Task: estimate the DFT-PBEsol result for TiNbRu2 (Fm-3m).
Answer: formation energy per atom -0.45 eV/atom

Q: What does r2SCAN+rVV10 give for B2NOF7 (P1)?
A: The formation energy per atom is -2.41 eV/atom.

Task: estimate the DFT-HSE06 result for SiAsTe3 (R-3).
Answer: formation energy per atom -0.06 eV/atom

Q: What does r2SCAN+rVV10 give for Pr2O2Se (P-3m1)?
A: The formation energy per atom is -3.30 eV/atom.

Task: estimate the DFT-r2SCAN result for La2Pd2O5 (P42/m).
Answer: formation energy per atom -2.41 eV/atom

Task: estimate the HSE06+D3 result for GeS2 (P21/c).
Answer: formation energy per atom -0.39 eV/atom
As measured, GeS2 (phase not stated) has a formation enthalpy of -125.4 kJ/mol (298 K).

Q: What does DFT-HSE06 give for HfPo2O6 (Immm)?
A: The formation energy per atom is -1.72 eV/atom.

Task: estimate the DFT-r2SCAN result for SrPb2CdO6 (R3).
Answer: formation energy per atom -1.51 eV/atom

Task: estimate the DFT-r2SCAN result for Ba3FeMoTcO9 (P4mm).
Answer: formation energy per atom -2.49 eV/atom

Q: What does DFT-PBEsol give for ZnHfN2 (Pmc21)?
A: The formation energy per atom is -0.99 eV/atom.

Task: estimate the DFT-HSE06 result for Mn5GeO12 (Cmmm).
Answer: formation energy per atom -1.64 eV/atom

Task: estimate the r2SCAN+rVV10 result for Ca2Pd3O8 (C2/m) (spin-unpolarized).
Answer: formation energy per atom -1.48 eV/atom

Task: estimate the DFT-r2SCAN result for Ca2Mg2Cu6Zn9 (R-3m).
Answer: formation energy per atom -0.17 eV/atom

Q: What does DFT-r2SCAN give for CdZnO2 (Pmc21)?
A: The formation energy per atom is -1.39 eV/atom.

Task: estimate the DFT-r2SCAN result for Ti3Pd2CdO (Fd-3m).
Answer: formation energy per atom -1.05 eV/atom

Task: estimate the DFT-r2SCAN result for Li2NiIr2Zn (Cm).
Answer: formation energy per atom -0.21 eV/atom

Q: What does r2SCAN+rVV10 give for CoSc2Ta3O6F12 (P-3)?
A: The formation energy per atom is -3.43 eV/atom.

Q: What does r2SCAN+rVV10 give for PbSe4 (P21)?
A: The formation energy per atom is -0.24 eV/atom.

Task: estimate the DFT-r2SCAN result for Hf3Ta2Si3B (P63/mcm).
Answer: formation energy per atom -0.84 eV/atom

Q: What does DFT-HSE06 give for NaLaZr2N4 (R-3m)?
A: The formation energy per atom is -1.37 eV/atom.

Q: What does DFT-HSE06 give for InGaTeO6 (P312)?
A: The formation energy per atom is -1.45 eV/atom.

Task: estimate the r2SCAN+U result for Pb2ZnMoO6 (Imm2).
Answer: formation energy per atom -1.68 eV/atom

Q: What does DFT-r2SCAN give for YSb3S6 (Pmn21)?
A: The formation energy per atom is -0.81 eV/atom.

Q: What does DFT-r2SCAN give for LaIrTe (F-43m)?
A: The formation energy per atom is -0.96 eV/atom.